First-principles data

optB88-vdW//rev-vdW-DF2 gives the reaction CNH* → NH* + C* on Al-terminated D023-ZrAl3(110) (remark: not checked against measurements) a Δ_rE for separately adsorbed species of -1.19 eV. r2SCAN+rVV10 gives the band of the wag of NH2 bonded to Si (4 modes per cell) at the reacting site before the step N-H* + MoO2Cl2 → N-MoO2Cl* + HCl on Si(100)-(2×1), with one NH2 and one H on each dimer, and every NH2 on the same side of the row (1.2 nm² cell) an intensity-weighted harmonic frequency ΣI_iω_i/ΣI_i of 534 cm-1 and a harmonic frequency with H replaced by D of 430 cm-1. harmonic transition-state theory on r2SCAN+rVV10//rev-vdW-DF2 predicts that the reaction MoCl5* → MoCl4* + Cl* on Si-terminated Mo3Si(110) precovered with 8.9 Si per nm² (1.35 nm² cell) (remark: the same calculation in rev-vdW-DF2 missed its lab check on clean surfaces' barriers; it may split as it lands; further bonds break past the saddle) has a log10 k_fwd (s⁻¹) at 200 °C of 6.9, a log10 k_fwd (s⁻¹) at 300 °C of 7.9 and a log10 k_fwd (s⁻¹) at 400 °C of 8.5. r2SCAN+rVV10 predicts that the band of the symmetric Co-Cl stretch of Cl bonded to three Co (mixed with the motion of the slab's own bonds; one mode per cell) at the reacting site after the step HfCl4 → HfCl3* + Cl* on Co(0001) (clean) (0.8 nm² cell) (remark: not checked against measurements; the product may have lower forms) has an infrared intensity per cell for polarization perpendicular to the surface of 1.0 km/mol. HSE06 on r2SCAN+rVV10 geometries gives Ta-doped 2H-MoTe2 (P63/mmc) with 4.17% of Mo sites substituted (5.4×10²⁰ cm⁻³) (bulk layered crystal, periodic array of neutral dopants, at the undoped r2SCAN+rVV10 lattice, no spin-orbit coupling) (remark: this method missed its lab check) a theoretical bandgap shift of the undoped host with the same number of holes and a uniform compensating background of -0.024 eV. HSE06 on r2SCAN+rVV10 geometries gives polar orthorhombic (Pca21) Hf0.5Zr0.5O2 with Gd on 12.5% of the cation sites and compensating vacancies on 3.12% of the O sites ((001) film at +2% biaxial strain, one quasi-random Hf14Zr14Gd4O62 cell, lowest unconstrained path found for polarization reversal in 32 formula units) (remark: 4f levels left out) a theoretical energy band gap (at the transition state) of 5.41 eV. PBE0-D3(BJ)/SMD//B3LYP-D4 gives Si-H bond oxidation by H2O2 together with NH3 in water, with the Si(SiH3)F2-H cluster representing silicon (3 further explicit waters, etchant at 1 mol/L, its parts already together, multistep oxidation) (remark: this method missed its lab check) a complexation free energy at 25 °C (reactant complex minus separated reactants) of 27.0 kJ mol⁻¹, a ΔG_TS1 referenced to the separate reactants (Si–O bond making and H transfer, T = 25 °C) of 32.6 kJ mol⁻¹, a ΔG of the adduct intermediate with respect to the separate reactants at 25 °C of -10.6 kJ mol⁻¹, a Gibbs free energy of TS2 (H–O formation, Si–H and O–O cleavage, H transfer) relative to the separated reactants at 25 °C of 34.1 kJ mol⁻¹ and a Gibbs free energy of the product complex relative to the separated reactants at 25 °C of -463.0 kJ mol⁻¹. LAK on r2SCAN geometries predicts that an O atom (neighbours Ga at 1.86 Å (which has 3 O), Zn at 1.96 Å (4 O), Zn at 2.09 Å (5 O), Zn at 2.10 Å (4 O); 3.26 Å from the defect) at an O vacancy with one H 3.4 Å away (charge 0; as H on metal; the missing O was bonded to 2 Ga and 1 Zn; the metals nearest to the vacant site are Ga at 1.3 Å, Ga at 2.0 Å, Zn at 2.6 Å, Zn at 3.1 Å and Zn at 3.4 Å) in amorphous In-Ga-Zn-O (In:Ga:Zn = 1:1:2) (remark: not checked against measurements; a learned potential made the glass; this form is never the stable one in HSE06) has an isotropic ¹⁷O hyperfine constant a_iso of -28.2 MHz, a ¹⁷O hyperfine principal value (smallest in magnitude) of -16.4 MHz, a ¹⁷O hyperfine tensor eigenvalue of second-largest magnitude of -16.8 MHz and a ¹⁷O hyperfine tensor eigenvalue of greatest magnitude of -51.3 MHz. PBEsol at r2SCAN's lattice predicts that a Ti–N defect pair (TiHf–NO) in ZrHfO4 [No. 7] (polar orthorhombic phase, Hf and Zr in alternate (001) planes, charge +1, at a 3-fold site of O, C1 symmetry) has a N-O bond distance at the defect site of 1.481 Å. DFT-r2SCAN predicts that Co on Y's site in cubic Y2O3 [Ia-3] (in its lowest form at each charge) (remark: its two charges lie on unlike sites or axes; not checked against measurements) has a (-/2-) double acceptor level above the valence band of 3.95 eV, a pressure derivative of the (-1/-2) level position above the valence-band maximum of 58 meV/GPa and a ∂(E_CBM − ε(-1/-2))/∂P of -31 meV/GPa. vdW-DF2 gives Zr(NMe2)4 adsorbed on bare Ti(0001) (coverage 0.84 per nm², intact) (remark: may include a change of the slab's magnetic state; at best metastable, as a reacted form is lower in r2SCAN+rVV10) a shortest Zr(adsorbate)-Ti(surface) bond length of 3.01 Å. r2SCAN molecular dynamics gives one impact of a neutral 25 eV Ar atom on bare TiN(100) (incident along the normal, aimed at a point 0.1 Å from the highest atom, which is N, on a line that passes 0.10 Å from N at the top and 0.10 Å from Ti 2.2 Å below the top, slab at 0 K, depths below the host's highest atom, negative above it) (remark: one trajectory, not a mean) a lattice kinetic energy of the slab at time 1.2 fs of 0.00 eV, a lattice kinetic energy of the slab at time 7.1 fs of 0.00 eV, a lattice kinetic energy of the slab at time 13.1 fs of 0.03 eV, a lattice kinetic energy of the slab at time 19.4 fs of 1.06 eV, a lattice kinetic energy of the slab at time 23.9 fs of 4.50 eV and a lattice kinetic energy of the slab at time 28.5 fs of 5.59 eV. LAK on r2SCAN geometries gives a Ga atom (bonded to 5 O; 3.12 Å from the defect) at interstitial H (charge -1; as a hydroxyl; nearest metals Zn at 2.4 Å, Ga at 2.5 Å, Zn at 2.6 Å, Ga at 2.6 Å and In at 3.1 Å) in amorphous In-Ga-Zn-O (In:Ga:Zn = 1:4:1) (remark: such values missed their lab check; a learned potential made the glass; metals trap two of the electrons, and in HSE06 such forms are almost never as stable as charge +1; includes a lasting rearrangement of the glass) a ⁷¹Ga NMR quadrupolar coupling parameter C_Q of -13.1 MHz. DFT-PBEsol gives the band of the Al-Cl stretch of Cl bonded to Al (one mode per cell) at the reacting site before the step MoCl4* → MoCl3* + Cl* (earlier: MoCl5 dissociates at its bond to Cl) on Al(111) (clean) (1.1 nm² cell) a d_avg of the bonds involved in the stretching mode of 2.177 Å. DFT-HSE06 predicts that a F–Al defect pair (FO–AlZr) in baddeleyite (ZrO2) (charge +1, spin 1/2, on the O site with 3 Zr at a mean 2.09 Å, about C1 symmetry, nucleus: F with 2 Zr at 2.22 to 2.23 Å and 1 Al at 2.38 Å, part of the defect, 2.64 Å from the atom with the most spin) (remark: a lower, rearranged state exists) has a Voronoi spin population of the atom of 0.002 electrons and an integrated p spin density inside the atomic PAW sphere of 0.003 electrons. DFT-r2SCAN gives interstitial O near the interface of orthorhombic HfO2(100) on amorphous SiO2 (0.1 Å into the orthorhombic HfO2 from interface 1, bonded to 1 Hf + 1 O at charge +1, bonded to 1 Hf + 1 Si at charge -2) (remark: one site in one model; the same calculation in HSE06 missed its lab check) an effective correlation energy U for defect charge q = 0 of 0.73 eV and an effective correlation energy U for defect charge q = -1 of -0.91 eV. r2SCAN+rVV10 gives an isolated Co adatom on clean β-Si3N4(0001) (remark: this method missed its lab check on metal adatoms; the surface is metastable, as it has a lower form; one such structure, met by chance) an E_ad from the free atom, after surface incorporation or rearrangement of -4.633 eV. RPBE//rev-vdW-DF2 gives the reaction Mo((CH3)3CN)2(N(CH3)2)2* + H* → Mo((CH3)3CN)2(N(CH3)2)* + HN(CH3)2* on Mo(321) precovered with 7.8 H per nm² (1.67 nm² cell) (remark: the barrier may be too low, as DFT didn't follow the whole path; DFT didn't follow the whole path) an activation energy E_a (reference: reactants adsorbed separately) of 0.97 eV. HISS + transition-state theory with r2SCAN prefactors gives interstitial fluorine in amorphous indium gallium zinc oxide (In:Ga:Zn = 1:2:1) (mean over sites) (remark: a learned potential made the glass; not checked against measurements; a lower hop is often missed; one hop doesn't show how mobile it is) a log10 of the lowest-barrier F jump rate, s⁻¹, charge state -1, T = 100 °C of -0.5, a log10 of the lowest-barrier F jump rate, s⁻¹, charge state -1, T = 250 °C of 3.3 and a log10 of the lowest-barrier F jump rate, s⁻¹, charge state -1, T = 400 °C of 5.4. DFT-r2SCAN gives a Zn atom (bonded to 4 O; to 5 O without the defect; 2.58 Å from the defect) at an O vacancy holding one H (charge +1; as H on metal; the missing O was bonded to 1 Ga and 3 Zn; nearest metals Ga at 1.7 Å, Zn at 2.0 Å, Zn at 2.1 Å, Zn at 2.6 Å and Zn at 3.4 Å) in amorphous In-Ga-Zn-O (In:Ga:Zn = 1:3:6) (remark: such values missed their lab check; a learned potential made the glass) a ⁶⁷Zn quadrupolar coupling constant C_Q of 13.5 MHz and an electric-field-gradient (EFG) asymmetry η of 0.13. harmonic transition-state theory on RPBE//rev-vdW-DF2 predicts that the dissociation of adsorbed CH3CH2I into adsorbed CH2CH2I and H on Ru(0001) with 1.3 preadsorbed ethylbenzene molecules per nm² (1.59 nm² cell, PhEt: ethylbenzene) (remark: any barrier to entering the layer is left out; may be too fast, as any rise to the separated fragments isn't counted; a reactant or product has no intact minimum; further bonds break past the saddle) has a decadic logarithm of the reactive sticking coefficient at 300 °C in the absence of blocking by the layer of -3.6. DFT-HSE06 predicts that a H–Mg defect pair (H(i)–Mg(B)) in c-BN (charge -1, spin 1/2, about C3v symmetry, nucleus: Mg with 1 H at 1.67 Å and 4 N at 1.80 to 1.85 Å, part of the defect, 1.67 Å from the atom with the most spin) (remark: this charge is never the stable one; the isotropic part lacks core polarization) has an isotropic part of the ²⁵Mg hyperfine tensor of 2.65 MHz and an anisotropic ²⁵Mg hyperfine coupling constant b (A∥ = a + 2b) of -1.57 MHz. rev-vdW-DF2 gives an ordered monolayer of the carboxylic acid C7HF5O2 (R-COOH → RCOO* + ½ H2, R = pentafluorophenyl) on unmodified copper (100) (3.16 molecules per nm², 2 per cell) (remark: not checked against measurements) a grafting energy per molecule from the vapour onto the ungrafted surface (favourable when negative) of -1.37 eV, a ΔE_rxn per unit area (vs uncoated surface + gas, negative if exothermic) of -4.3 eV/nm² and a WF of the uncoated surface of 4.80 eV. HSE06 on r2SCAN geometries predicts that GaSb (F-43m) with Be on 6.25% of the Ga sites (1.1×10²¹ cm⁻³) (periodic array of neutral dopants, at the undoped r2SCAN+rVV10 lattice, no spin-orbit coupling) (remark: not checked against measurements) has a relative band velocity at E_F (doped/undoped, with the dopant-array band-folding correction) of 0.99, an unfolded spectral weight at the Fermi wave vector k_F of 99 %, a Be contribution to the band at the Fermi level of 1.2 % and a pre-doping band weight on the replaced atom at E_F of 1.5 %.